Simulation summary

crystal & symmetry & theory & remark & mixing enthalpy with respect to Cmcm SrRuO3 and Cmcm SrPbO3 [meV/atom] \\
\hline
O6PbRuSr2 & C2/m & LDA & doubtful: it includes the strain energy of another functional's geometry & 43.00 \\